r²SCAN+rVV10 run on otherwise chlorine-terminated Si(001)-2×1 surface, reaction CH3* + H* → CH4(g) (recombinative desorption) at the two atoms of one dimer (Si-CH3 and Si-H), 2.36 nm² cell (remark: its k-points omit Γ, so the gap may be too wide; the reference surface relaxed to a lower form) finished: highest occupied level of the slab (before the step, relative to vacuum) = -6.22 eV, lowest unoccupied level of the slab (before the step, relative to vacuum) = -4.37 eV, highest occupied level of the slab (after the step, with any gaseous product gone, relative to vacuum) = -6.06 eV
r²SCAN+rVV10 run on (101) surface of α-cristobalite SiO₂ with a single-silanol density of 4.9 nm⁻², etch step (*O)Si(OH)3 + H2O(g) + NH3(g) → *OH + NH3(g) + Si(OH)4(g) (H2O breaking the last Si-O back bond, with NH3 as the proton's relay; once the site has reacted with 2 H2O), 1.63 nm² cell finished: highest occupied level of the slab (before the step, relative to vacuum) = -8.26 eV, lowest unoccupied level of the slab (before the step, relative to vacuum) = -1.62 eV, highest occupied level of the slab (after the step, with any gaseous product gone, relative to vacuum) = -8.18 eV, lowest unoccupied level of the slab (after the step, with any gaseous product gone, relative to vacuum) = -1.50 eV
r²SCAN+rVV10 run on β-Si₃N₄(0001) (NH₂: 6.0 nm⁻², NH: 6.0 nm⁻²), etch step (*N)2(*NH)Ti(NH2) + HF(g) + H2O(g) → (*N)2(*NH)TiF + H2O(g) + NH3(g) (HF replacing NH2, with H2O as the proton's relay; Ti in place of the reacting Si atom), 1.50 nm² cell finished: highest occupied level of the slab (before the step, relative to vacuum) = -4.27 eV, lowest unoccupied level of the slab (before the step, relative to vacuum) = -1.27 eV, highest occupied level of the slab (after the step, with any gaseous product gone, relative to vacuum) = -4.51 eV, lowest unoccupied level of the slab (after the step, with any gaseous product gone, relative to vacuum) = -1.59 eV
HSE06//r²SCAN+rVV10 run on HF-dosed m-HfO₂(1̄11), initially clean, at an uptake of 6.9 HF nm⁻², 1.31 nm² cell (remark: a rebuilt layer, which a real surface needn't reach) finished: highest occupied level of the slab (relative to vacuum) = -8.07 eV, lowest unoccupied level of the slab (relative to vacuum) = -2.52 eV